BaSr2V2O8 (R3m); HSE06 (remark: doubtful: the cell and its end members may not have kept one structure); formation energy referenced to the R3̄m phases of Ba₃V₂O₈ and Sr₃V₂O₈: 15.37 meV per atom